{"compound": "B-doped rocksalt Al0.67Sc0.33N with 16.7% of the cation sites substituted", "system": "0 GPa, Al24Sc16B8N48 quasirandom supercell, single configuration", "method": "r²SCAN+rVV10", "effective coordination number of N": 3.3, "mean bond length of N [Å]": 1.811}
{"compound": "wurtzite AlN co-doped with Ca (4.17% of cation sites) and Sn (4.17% of cation sites)", "system": "0 GPa, Al44Ca2Sn2N48 quasirandom supercell, single configuration", "method": "DFT-LDA", "longitudinal sound speed along c at open circuit [km/s]": 10.16}
{"compound": "the reaction PF2* → PF* + F* on Rh(111)", "method": "RPBE//rev-vdW-DF2", "remark": "not checked against measurements", "reaction energy (each species adsorbed separately) [eV]": 0.52}
{"compound": "monoclinic (P21/c) Hf0.5Zr0.5O2 with La on 6.25% of the cation sites and F on 3.12% of the anion sites", "system": "stress-free, one quasi-random Hf15Zr15La2O62F2 cell", "method": "GGA-PBEsol", "mean static permittivity (at fixed strain)": 20.1, "lowest principal static permittivity (at fixed strain)": 16.8, "middle principal static permittivity (at fixed strain)": 20.7, "highest principal static permittivity (at fixed strain)": 22.9}
{"compound": "an isolated pair of neutral Cd and Bi atoms", "system": "lowest electronic state found, positive if the Bi end is positive", "method": "scalar-relativistic r²SCAN", "dipole moment (1.5 Å apart) [D]": -0.39, "dipole moment (1.6 Å apart) [D]": -0.75, "dipole moment (1.8 Å apart) [D]": -1.37, "dipole moment (2 Å apart) [D]": -1.89, "dipole moment (2.2 Å apart) [D]": -2.31, "dipole moment (2.4 Å apart) [D]": -2.64}
{"compound": "splitting of AlH(CH2CHCH2)* into AlH* + CH2CHCH2* on the mixed aluminum/rhodium-terminated RhAl(110) surface", "method": "RPBE//rev-vdW-DF2", "remark": "this method puts whole depositions too far uphill", "reaction energy (each species adsorbed separately) [eV]": 0.26}
{"compound": "4H-SiC(000-1) with bilayer-height steps and H termination away from the reaction site", "system": "reaction Si2H6(g) → SiH3* + SiH3* (dissociative adsorption; SiH3 goes to the C atom and SiH3 to the Si atom) at an atom of a step's edge and a top atom bonded to it (bare Si and bare C), A = 2.62 nm² per surface cell", "method": "ωB97M-V//r²SCAN+rVV10", "remark": "not checked against measurements", "adsorption energy before reaction (negative if bound) [eV]": -0.65, "reaction energy (from the separated reactants to the product, at the best site found) [eV]": -3.22}
{"compound": "wurtzite AlN", "space_group": "P63mc", "system": "Ba on Al's site, charge -1, no free-carrier scattering, 1e20 defects/cm³, averaged over directions", "method": "PBEsol (partly with r²SCAN force constants) + T-matrix and Boltzmann transport", "remark": "the same calculation in r2SCAN missed its lab check on dopants that give free carriers; from a small supercell, whose images affect the defect strongly", "lattice thermal conductivity at 300 K (with only the defect's mass change) [W/(m K)]": 123}